Computed values

beta-silicon nitride
functional: DFT (PBE)
lowest ω$_{opt}$(Γ) (< 0 if imaginary): 177.0 1/cm

Ge$_{2}$ZrTiO$_{6}$ (I4mm)
functional: SevenNet-0 (machine-learned potential)
lowest ω$_{opt}$(Γ) (< 0 if imaginary): -181.4 1/cm

Mg2TiSiO6 (R3), +2% uniaxial strain along [0001]
functional: MACE-MPA-0 (machine-learned potential)
lowest ω$_{opt}$(Γ) (< 0 if imaginary): 207.9 1/cm

ordered MgS$_{0.5}$Se$_{0.5}$ (P4/mmm), +1.5% [110] uniaxial strain
functional: DFT (PBE)
lowest ω$_{opt}$(Γ) (< 0 if imaginary): 97.29 1/cm

Th$_{3}$Ge$_{2}$ (P4/mbm), biaxially strained by -0.75% in the (001) plane
functional: r2SCAN meta-GGA
lowest ω$_{opt}$(Γ) (< 0 if imaginary): 64.51 1/cm

epsilon-indium monoselenide, biaxially strained by -1.5% in the (0001) plane
functional: PET-OMAD-S+D3(BJ) (machine-learned potential)
lowest ω$_{opt}$(Γ) (< 0 if imaginary): -29.59 1/cm

Mg2ZnPAs (P3m1)
functional: DFT-LDA
lowest ω$_{opt}$(Γ) (< 0 if imaginary): 128.0 1/cm

HfCl$_{4}$ (hafnium tetrachloride) (P2/c), -1% [100] uniaxial strain
functional: PBE+D3(BJ)
lowest ω$_{opt}$(Γ) (< 0 if imaginary): 41.27 1/cm
relative permittivity ε$_{r}$ (electronic contribution, averaged over directions): 3.256
polarization-averaged long-wavelength refractive index: 1.804